1. reaction Ru(C2H5)Cp(CO)2* → Ru(C2H5)Cp(CO)* + CO* on Ru(10-15) precovered with 8.9 CO per nm², in-plane cell area 1.69 nm²: RPBE//rev-vdW-DF2 (remark: the reactant is unbound in this method, so this means little) Ea from the adsorbed reactant 0.45 eV
2. the reaction Ni(CH2CHCH2)2* → Ni(CH2CHCH2)* + CH2CHCH2* on Al/Ni-terminated NiAl(110) precovered with 6.4 CH3 per nm², 0.94 nm² cell: optB88-vdW//rev-vdW-DF2 (remark: the same calculation in rev-vdW-DF2 missed its lab check on clean surfaces' barriers; the barrier may be far too high, as the path may not begin at the reactant's lowest pose; the layer rearranges into a higher form than its reference, and a lower one may exist) Ea from the adsorbed reactant 1.25 eV, apparent activation energy relative to the gas-phase reactant 0.45 eV
3. decomposition of adsorbed WOF to adsorbed WF and adsorbed O on silicon-terminated tetragonal WSi₂(112) with 9.6 preadsorbed oxygen atoms per square nanometer, in-plane cell area 1.24 nm²: r²SCAN+rVV10//rev-vdW-DF2 (remark: the same calculation in rev-vdW-DF2 missed its lab check on clean surfaces' barriers; the surface itself rearranges; the layer rearranges into a higher form than its reference, and a lower one may exist; the layer has a lower arrangement that the search missed; the barrier may be too high, as the path starts above the reactants' lowest state; the saddle has no imaginary mode on a rigid slab; the search may have missed a lower arrangement of the layer; may include a further rebuilding of the surface; the barrier may be too low, as DFT didn't follow the whole path) Ea from the adsorbed reactant 2.13 eV
4. the reaction Al(N(CH3)2)Cl* → AlCl* + N(CH3)2* on Al/Cu-terminated η2-CuAl(001) (axes b < c < a): rev-vdW-DF2 (remark: this method missed its lab check) Ea from the adsorbed reactant 1.29 eV
5. adsorbed BH₃ → adsorbed BH₂ + adsorbed H on Rh(111) bearing 2.5 Me-amd ligands per nm², 1.57 nm² cell, Me-amd: N,N'-dimethylacetamidinate: optB88-vdW//rev-vdW-DF2 (remark: the same calculation in rev-vdW-DF2 missed its lab check on clean surfaces' barriers) Ea from the adsorbed reactant 0.12 eV, transition-state energy relative to the separately adsorbed products 0.25 eV
6. reaction HfH(cyclo[CCHCHCHCH])Cp(NH)* → HfH(cyclo[CCHCHCHCH])(NH)* + (Cp)* on Hf/N-terminated HfN(100): rev-vdW-DF2 (remark: this method missed its lab check; the saddle has no imaginary mode on a rigid slab; the barrier may be too low, as DFT didn't follow the whole path) Ea from the adsorbed reactant 0.88 eV
7. bond scission in adsorbed CHCHCHCHCHCH to give 2 CHCHCH* on Ir(100): r²SCAN+rVV10//rev-vdW-DF2 (remark: the same calculation in rev-vdW-DF2 missed its lab check) Ea from the adsorbed reactant 1.37 eV
8. bond-breaking step MoO(OH)Br₂* → MoOBr₂* + OH* on the Mo/Si-terminated (110) slab of tetragonal MoSi₂: RPBE//rev-vdW-DF2 Ea from the adsorbed reactant 0.84 eV
9. dissociation of adsorbed Cp into cyclo[CCHCHCHCH]* and H* on the Si/Ti-terminated Ti₅Si₃(0001) surface: optB88-vdW//rev-vdW-DF2 (remark: the same calculation in rev-vdW-DF2 missed its lab check; the program warned about an electronic state) Ea from the adsorbed reactant 0.82 eV
10. reaction MoHCp(CO)3* → MoH(CO)3* + (Cp)* on Mo(110) precovered with 1.7 (Cp) per nm², in-plane cell area 1.75 nm²: r²SCAN+rVV10//rev-vdW-DF2 (remark: the same calculation in rev-vdW-DF2 missed its lab check on clean surfaces' barriers; an adsorbed state may be short-lived; it may split as it lands; only an estimate, as no saddle converged) Ea from the adsorbed reactant 3.02 eV
11. the reaction MoF6* → MoF5* + F* on Si-terminated Mo3Si(110) precovered with 7.4 Cl per nm², 1.35 nm² cell: RPBE//rev-vdW-DF2 (remark: the layer rearranges into a higher form than its reference, and a lower one may exist; the reactant is unbound in this method, so this means little; the top lies below the separated reactants or products) Ea from the adsorbed reactant -0.01 eV
12. reaction Al(N(CH3)2)2(iPr-amd)* → Al(N(CH3)2)2* + iPr-amd* on Al/Cu-terminated θ-CuAl2(101), iPr-amd: N,N'-diisopropylacetamidinate: optB88-vdW//rev-vdW-DF2 (remark: the same calculation in rev-vdW-DF2 missed its lab check; the surface itself rearranges; DFT didn't follow the whole path) Ea from the adsorbed reactant 1.29 eV, apparent activation energy relative to the gas-phase reactant -0.83 eV
13. the reaction cyclo[CH(SiI2)CHCHCHCH]* → (Cp)* + SiI2* on Si-terminated HfSi(210) (axes b < c < a): RPBE//rev-vdW-DF2 Ea from the adsorbed reactant 0.42 eV
14. H transfer from adsorbed SiH₃CH₃ to the Ni/Si-terminated NiSi(010) surface (unit cell with b < a < c) to give SiH₂CH₃* and H*: r²SCAN+rVV10//rev-vdW-DF2 (remark: the same calculation in rev-vdW-DF2 missed its lab check; the barrier may be too low, as DFT didn't follow the whole path) Ea from the adsorbed reactant 0.18 eV, apparent activation energy relative to the gas-phase reactant -0.89 eV
15. SiH₃N(C(CH₃)(NCH₃))(CH₃)* → SiH₂N(C(CH₃)(NCH₃))(CH₃)* + H* on the Co/Si-terminated CoSi₂(110) surface: RPBE//rev-vdW-DF2 (remark: it probably has a faster way to split; the reactant is unbound in this method, so this means little) Ea from the adsorbed reactant 0.22 eV
16. reaction Rh(Cp)* → Rh(cyclo[CCHCHCHCH])* + H* on Al/Rh-terminated RhAl(110) precovered with 4.9 AlCl per nm², in-plane cell area 1.01 nm²: RPBE//rev-vdW-DF2 (remark: an adsorbed state may be short-lived) Ea from the adsorbed reactant 1.95 eV, transition-state energy relative to the separately adsorbed products 0.84 eV